Crystal	Case	Functional	Breaking Rh-O bond distance at the TS [angstrom]	ν_imag of the transition state (magnitude, slab frozen) [1/cm]	Transition-state net Bader charge of the adsorbate [e]	ZPE(TS) − ZPE(reactant state) [eV]
reaction Rh(hfac)(CO)2* → Rh(CO)2* + hfac* on Rh(111) precovered with 10.2 Si per nm²	1.57 nm² cell, hfac: hexafluoroacetylacetonate	rev-vdW-DF2	2.39	60	-2.40	-0.03